DFT results

## Mg4La2PdAu in Amm2, Pt_Au defect, 1 out of 4
PET-OMat-S (machine-learned potential) results
substitution energy: -0.74 eV

## Ga6PAs5 in Pm, Te_As defect (site 3 of 5), 1 out of 10
HSE06 results
remark: doubtful: it includes the strain energy of another functional's geometry
substitution energy: 1.43 eV

## CaScNi2Al4 in Amm2, Cd_Ca defect, 1 out of 4
PBEsol results
substitution energy: 0.69 eV

## MgSnSi2O7 in C2, Al_Si defect, 1 out of 6
PBEsol results
substitution energy: 2.43 eV

## Sr4IrO6 in R-3c, P_O defect, 1 out of 24
r²SCAN results
substitution energy: 4.32 eV

## ordered In0.8Ga0.2P0.4As0.6 in C2, Cd_In defect (next to 3 As and 1 P), 1 out of 12
r²SCAN+D4 results
remark: doubtful: it includes the strain energy of another functional's geometry
substitution energy: 1.10 eV

## B2 PdAl in Pm-3m, Cd_Pd defect, 1 out of 16
HSE06 results
remark: doubtful
substitution energy: 2.57 eV

## TiSe2O6 in R3, Bi_Ti defect, 1 out of 4
r²SCAN+D3(BJ) results
substitution energy: 6.71 eV

## ZnGaAlS4 in I-4, Bi_Zn defect, 1 out of 5
LDA results
remark: doubtful: it includes the strain energy of another functional's geometry
substitution energy: 3.63 eV

## Mg3Sc4Cu in P4/mmm, Cd_Mg defect (13-fold site), 1 out of 12
TM results
remark: doubtful: it includes the strain energy of another functional's geometry
substitution energy: -0.52 eV

## TlCr3Se5 in P-1, Mn_Cr defect (site 3 of 4), 1 out of 12
LDA results
remark: doubtful: it includes the strain energy of another functional's geometry
substitution energy: 0.14 eV

## Sr2CdO3 in Imm2, Ga_Cd defect, 1 out of 5
HSE06 results
remark: doubtful: it includes the strain energy of another functional's geometry
substitution energy: -0.59 eV

## ordered Hf0.5Zr0.5S0.75Se1.25 in Pm, Ta_Zr defect (next to 1 S and 5 Se), 1 out of 4
rVV10 results
substitution energy: 1.89 eV

## Co2HfSi2 in I4/mmm, Ag substituting for Co, 1 in 10
PBEsol results
substitution energy: 2.54 eV

## Mg4La5Ag in P4/mmm, Li_Ag defect, 1 out of 4
PET-OMat-S (machine-learned potential) results
substitution energy: 0.77 eV

## Sc3Zn8Al in R3m, Si_Al defect, 1 out of 4
PET-MAD-S 1.6 (machine-learned potential) results
substitution energy: 0.67 eV